At the DFT-PBEsol level, P_S (next to 1 Cu and 3 Zn) in Cu1 S2 Zn1 in P3m1, #156 (under +2% of biaxial strain in the (0001) plane, 12.5% P) shows an electronic density of states near the Fermi level (within about 0.4 eV) of 0.603 states/eV per atom.
According to DFT-PBEsol, As_N (next to 4 Hf and 2 Ti) in ordered Hf0.5Ti0.5N in P4/mmm, #123 (25% As) has an electronic density of states near the Fermi level (within about 0.4 eV) of 0.546 states/eV per atom.
According to DFT-r2SCAN, Zn_Pt (site 1 of 3) in tetragonal Pt3Al in P4/mbm, #127 (4.17% Zn) has an electronic density of states near the Fermi level (within about 0.4 eV) of 0.432 states/eV per atom.
At the DFT-r2SCAN level, V_Si^× (site 1 of 3) in C4 Nb1 Si3 in P3m1, #156 (32-atom cell) shows an electronic density of states near the Fermi level (within about 0.4 eV) of 0.282 states/eV per atom.
According to DFT-PBE, Mn substituting for Pt in Pt in Fm-3m (1 in 27) (remark: doubtful) has an electronic density of states near the Fermi level (within about 0.4 eV) of 1.362 states/eV per atom and a spin polarization ratio near the Fermi energy of 4.58 %.
At the DFT-PBE level, Ta_Zr in ZrTe2 (zirconium ditelluride) in P-3m1, #164 (under +1.5% of biaxial strain in the (0001) plane, 25% Ta) shows an electronic density of states near the Fermi level (within about 0.4 eV) of 0.429 states/eV per atom.
According to DFT-PBEsol, Cu_Ru in CsCl-type ZrRu (1 in 16) has an electronic density of states near the Fermi level (within about 0.4 eV) of 0.401 states/eV per atom.
At the DFT-PBE level, a neutral Al vacancy (site 2 of 4) in Ti2NbAl9 in P-1 (24-atom cell) (remark: doubtful: it relaxed to a cell whose proportions differ from the given one's by over 8%) shows an electronic density of states near the Fermi level (within about 0.4 eV) of 0.544 states/eV per atom.